Simulation summary

With DFT-r2SCAN, we obtain for scandium zirconium silicide (Sc3ZrSi8) [Pmm2] a bulk modulus B0 of 101 GPa.
Calculations on a (102) slab of Hf2Cu2In intermetallic [P4_2/mnm] with DFT-r2SCAN yield a work function φ of 4.0 eV.
With DFT-r2SCAN, we obtain for the N_i defect in GdGaO3 (gadolinium orthogallate) [Pnma] a N binding energy (one added atom) of -5.02 eV, an excess volume of the cell with one added N atom over the pristine cell of 13.0 Å^3 and a Δμ_tot of the cell upon incorporation of a single N atom of 1 μ_B.
With r2SCAN+rVV10, we obtain for the (111) surface of ZrNiBi [F-43m] (no spin) a surface formation energy of 1.1 J/m2.